LuZnSn2 (P4/nmm), r2SCAN-optimized geometry | HSE06 + Boltzmann transport with a constant mean free path (remark: the same calculation in r2SCAN missed its lab check) | apparent carrier density from the size of the mean Hall coefficient at 295 K: 2.18 ×10²² cm⁻³ | Hall mobility at 295 K per nm of mean free path: 2.00 cm²/(V s)
NiPdTe (Pnma), structure optimized with r2SCAN, axes chosen so that a > c > b | HSE06 + Boltzmann transport with a constant mean free path (remark: the same calculation in r2SCAN missed its lab check) | apparent carrier density from the size of the mean Hall coefficient at 295 K: 1.93 ×10²² cm⁻³ | Hall mobility at 295 K per nm of mean free path: 1.93 cm²/(V s)
C15 LuRh2, r2SCAN-optimized geometry | PBEsol + Boltzmann transport with a constant mean free path (remark: the same calculation in r2SCAN missed its lab check) | apparent carrier density from the size of the mean Hall coefficient at 295 K: 3.36 ×10²² cm⁻³ | Hall mobility at 295 K per nm of mean free path: 1.19 cm²/(V s)
Na3Hg2 (P4_2/mnm), r2SCAN-optimized geometry | HSE06 + Boltzmann transport with a constant mean free path (remark: the same calculation in r2SCAN missed its lab check; so anisotropic that a polycrystal's value can lie far from the mean) | apparent carrier density from the size of the mean Hall coefficient at 295 K: 1.31 ×10²² cm⁻³ | Hall mobility at 295 K per nm of mean free path: 1.80 cm²/(V s)
Zr5Ge3 (P63/mcm), r2SCAN structure | r2SCAN + Boltzmann transport with a constant mean free path (remark: this method missed its lab check) | apparent carrier density from the size of the mean Hall coefficient at 295 K: 3.17 ×10²² cm⁻³ | Hall mobility at 295 K per nm of mean free path: 0.775 cm²/(V s)
SrNiIn4 (Cmcm), at the r2SCAN equilibrium geometry, lattice constants ordered a < c < b | r2SCAN + Boltzmann transport with a constant mean free path (remark: this method missed its lab check; the bands' parts of the mean Hall coefficient nearly cancel, so unequal scattering could change even its sign) | apparent carrier density from the size of the mean Hall coefficient at 295 K: 20.6 ×10²² cm⁻³ | Hall mobility at 295 K per nm of mean free path: 0.186 cm²/(V s)
AlB2-type CaGa2 (P6/mmm), r2SCAN structure | PBEsol + Boltzmann transport with a constant mean free path (remark: the same calculation in r2SCAN missed its lab check; the lattice has imaginary phonons at 295 K in one or more functionals) | apparent carrier density from the size of the mean Hall coefficient at 295 K: 2.25 ×10²² cm⁻³ | Hall mobility at 295 K per nm of mean free path: 1.77 cm²/(V s)
hexagonal ScRuSi, r2SCAN-optimized geometry | LAK + Boltzmann transport with a constant mean free path (remark: the same calculation in r2SCAN missed its lab check; the mean Hall coefficient's sign depends on the scattering that is assumed; so anisotropic that a polycrystal's value can lie far from the mean) | apparent carrier density from the size of the mean Hall coefficient at 295 K: 4.37 ×10²² cm⁻³
PtSn4 (Ccce), r²SCAN meta-GGA geometry, axes labelled b, a, c from longest to shortest | r2SCAN + Boltzmann transport with a constant mean free path (remark: this method missed its lab check; the bands' parts of the mean Hall coefficient nearly cancel, so unequal scattering could change even its sign) | apparent carrier density from the size of the mean Hall coefficient at 295 K: 2.50 ×10²² cm⁻³ | Hall mobility at 295 K per nm of mean free path: 0.994 cm²/(V s)
L12 Al3Lu (Pm-3m), r2SCAN-optimized geometry | LAK + Boltzmann transport with a constant mean free path (remark: the same calculation in r2SCAN missed its lab check) | apparent carrier density from the size of the mean Hall coefficient at 295 K: 10.8 ×10²² cm⁻³ | Hall mobility at 295 K per nm of mean free path: 0.435 cm²/(V s)
Mg3In (P6_3/mmc), r2SCAN-optimized geometry | HSE06 + Boltzmann transport with a constant mean free path (remark: the same calculation in r2SCAN missed its lab check; the mean Hall coefficient's sign depends on the scattering that is assumed) | apparent carrier density from the size of the mean Hall coefficient at 295 K: 3.54 ×10²² cm⁻³ | Hall mobility at 295 K per nm of mean free path: 1.70 cm²/(V s)
Rh2Si (Pnma), r2SCAN structure, axes b < a < c | HSE06 + Boltzmann transport with a constant mean free path (remark: the same calculation in r2SCAN missed its lab check) | apparent carrier density from the size of the mean Hall coefficient at 295 K: 3.01 ×10²² cm⁻³ | Hall mobility at 295 K per nm of mean free path: 1.29 cm²/(V s)
LaNi2AsN (Cmcm), at the r2SCAN equilibrium geometry, lattice constants ordered a < c < b | r2SCAN + Boltzmann transport with a constant mean free path (remark: this method missed its lab check; the bands' parts of the mean Hall coefficient nearly cancel, so unequal scattering could change even its sign) | apparent carrier density from the size of the mean Hall coefficient at 295 K: 20.8 ×10²² cm⁻³ | Hall mobility at 295 K per nm of mean free path: 0.204 cm²/(V s)
TiP-type HfAs, r2SCAN-optimized geometry | HSE06 + Boltzmann transport with a constant mean free path (remark: the same calculation in r2SCAN missed its lab check) | apparent carrier density from the size of the mean Hall coefficient at 295 K: 0.471 ×10²² cm⁻³ | Hall mobility at 295 K per nm of mean free path: 4.64 cm²/(V s)
CaHgSn (P6_3mc), r2SCAN-optimized geometry | r2SCAN with spin–orbit coupling + Boltzmann transport with a constant mean free path (remark: the same calculation in r2SCAN missed its lab check; so anisotropic that a polycrystal's value can lie far from the mean) | apparent carrier density from the size of the mean Hall coefficient at 295 K: 0.0761 ×10²² cm⁻³ | Hall mobility at 295 K per nm of mean free path: 7.16 cm²/(V s)
LaPd2In (P6_3/mmc), r2SCAN-optimized geometry | r2SCAN with spin–orbit coupling + Boltzmann transport with a constant mean free path (remark: the same calculation in r2SCAN missed its lab check) | apparent carrier density from the size of the mean Hall coefficient at 295 K: 2.57 ×10²² cm⁻³ | Hall mobility at 295 K per nm of mean free path: 1.68 cm²/(V s)